First-principles data

1. Sc2HfRh4Zn (R-3m): r2SCAN Sc–Rh nearest-neighbor distance 2.64 angstrom, Hf–Rh nearest-neighbor distance 2.69 angstrom, Rh–Zn nearest-neighbor distance 2.76 angstrom
2. TlRhNpS3 (P21/m): r2SCAN+rVV10 Rh–S nearest-neighbor distance 2.32 angstrom, Np–S nearest-neighbor distance 2.68 angstrom, Tl–S nearest-neighbor distance 3.16 angstrom
3. CrNiPd2 (P4/mmm): r2SCAN Cr–Pd nearest-neighbor distance 2.66 angstrom, Ni–Pd nearest-neighbor distance 2.66 angstrom
4. CrMo4W3 (P4/mmm, no. 123): r2SCAN Mo–Cr nearest-neighbor distance 2.66 angstrom, W–Mo nearest-neighbor distance 2.72 angstrom
5. CrIn2Br8 (C2/m, no. 12): r2SCAN+U+rVV10 In–Br nearest-neighbor distance 2.47 angstrom, Cr–Br nearest-neighbor distance 2.58 angstrom
6. C15H15ClF3NO3S (P-1, no. 2): r2SCAN+rVV10 H–N nearest-neighbor distance 1.02 angstrom, C–H nearest-neighbor distance 1.08 angstrom, C–O nearest-neighbor distance 1.22 angstrom, nearest-neighbour C–C distance 1.33 angstrom, C–F nearest-neighbor distance 1.34 angstrom, C–N nearest-neighbor distance 1.38 angstrom
7. Pd9NbY2 (P4/mmm, no. 123): r2SCAN Nb–Pd nearest-neighbor distance 2.74 angstrom, nearest-neighbour Pd–Pd distance 2.74 angstrom, Y–Pd nearest-neighbor distance 2.86 angstrom
8. Hf2FeCaN4 (Cmcm, no. 63): r2SCAN Fe–N nearest-neighbor distance 1.90 angstrom, Hf–N nearest-neighbor distance 2.11 angstrom, Ca–N nearest-neighbor distance 2.44 angstrom
9. Sc3Zn3Ga (Imm2): r2SCAN Zn–Ga nearest-neighbor distance 2.47 angstrom, nearest-neighbour Zn–Zn distance 2.51 angstrom, Sc–Zn nearest-neighbor distance 2.86 angstrom, Sc–Ga nearest-neighbor distance 2.90 angstrom
10. ordered K0.5Li0.5Br (Cmcm, no. 63): r2SCAN+rVV10 Li–Br nearest-neighbor distance 2.50 angstrom, K–Br nearest-neighbor distance 3.27 angstrom
11. Ba3ZnIn3 (C2/m): r2SCAN Zn–In nearest-neighbor distance 2.76 angstrom, nearest-neighbour In–In distance 3.13 angstrom, Ba–Zn nearest-neighbor distance 3.50 angstrom, Ba–In nearest-neighbor distance 3.61 angstrom
12. Cr4Nb2Si3C3 (C2/c, no. 15): r2SCAN Cr–C nearest-neighbor distance 1.96 angstrom, Nb–C nearest-neighbor distance 2.20 angstrom, Cr–Si nearest-neighbor distance 2.49 angstrom
13. FeNi3Pd6 (P21/m): r2SCAN Ni–Pd nearest-neighbor distance 2.56 angstrom, Fe–Pd nearest-neighbor distance 2.63 angstrom
14. SrGeTeO6 (P312): r2SCAN Ge–O nearest-neighbor distance 1.90 angstrom, Te–O nearest-neighbor distance 1.93 angstrom, Sr–O nearest-neighbor distance 2.54 angstrom
15. Sc3CoZn (Fmmm): r2SCAN nearest-neighbour Zn–Zn distance 2.34 angstrom, Sc–Co nearest-neighbor distance 2.64 angstrom
16. Pu2NiKS4 (Cmcm, no. 63): r2SCAN Ni–S nearest-neighbor distance 2.28 angstrom, Pu–S nearest-neighbor distance 2.71 angstrom, K–S nearest-neighbor distance 3.22 angstrom
17. HfIn3F9 (Cc, no. 9): r2SCAN Hf–F nearest-neighbor distance 1.98 angstrom, In–F nearest-neighbor distance 2.08 angstrom
18. CsBa2N15 (Pnma, no. 62): r2SCAN nearest-neighbour N–N distance 1.17 angstrom, Ba–N nearest-neighbor distance 2.83 angstrom, Cs–N nearest-neighbor distance 3.15 angstrom
19. ordered W0.5Mo0.5Be2 (P-3m1, no. 164): r2SCAN nearest-neighbour Be–Be distance 2.18 angstrom, Mo–Be nearest-neighbor distance 2.60 angstrom, W–Be nearest-neighbor distance 2.60 angstrom
20. AuV7 (I4/mmm, no. 139): r2SCAN nearest-neighbour V–V distance 2.52 angstrom, V–Au nearest-neighbor distance 2.66 angstrom
21. C5H7NO5S (P21/c, no. 14): r2SCAN+rVV10 C–H nearest-neighbor distance 1.08 angstrom, C–O nearest-neighbor distance 1.20 angstrom, O–N nearest-neighbor distance 1.38 angstrom, O–S nearest-neighbor distance 1.43 angstrom
22. CrCuAgF6 (C2/c, no. 15): r2SCAN+U Cr–F nearest-neighbor distance 1.88 angstrom, Cu–F nearest-neighbor distance 1.94 angstrom, Ag–F nearest-neighbor distance 2.35 angstrom
23. Ga5Ti3 (Pmmm, no. 47): r2SCAN Ti–Ga nearest-neighbor distance 2.67 angstrom, nearest-neighbour Ga–Ga distance 2.70 angstrom
24. Bi2Sb3 (Cm, no. 8): r2SCAN+rVV10 nearest-neighbour Sb–Sb distance 2.91 angstrom, Bi–Sb nearest-neighbor distance 2.99 angstrom